Simulation summary

Crystal; Functional; Remark; Reaction energy with each species adsorbed separately [eV]
the reaction SiH3Cl* → SiH2Cl* + H* on Cu(111); r2SCAN+rVV10//rev-vdW-DF2; not checked against measurements; -0.47